First-principles data

Compound & Symmetry & Functional & ρ_calc [g/cm^3] & Decomposition energy ΔE_d (compound minus competing phases) [meV atom⁻¹] & Cohesive energy [eV/atom] & Fermi-level density of states [per eV per atom] \\
\hline
Ti3NbCu2 & P4mm & r2SCAN & 6.53 & 58 & 4.75 & 0.88 \\
CaGe2S2 & P-3m1 & r2SCAN+rVV10 & 3.45 & 33 & 4.39 & 0.01 \\